the gas-phase reaction CoI3 → CoI2 + I by PBE0-D3(BJ) (remark: a ground state's spin is unsure) -> r(Co-I), leaving ligand, reactant geometry 2.548 angstrom, total bond order to the leaving ligand (Wiberg-Mayer analysis) 0.44, compliance-based force constant of the bond that breaks 93 N/m, total Bader charge of the departing ligand in the reactant complex -0.20 e, ΔE_elec for dissociation into unrelaxed fragments 140 kJ mol⁻¹